Formula & Space group & Theory & Cell volume per atom [Å3/atom] \\
\hline
IrCu & #166 & r2SCAN & 13.1 \\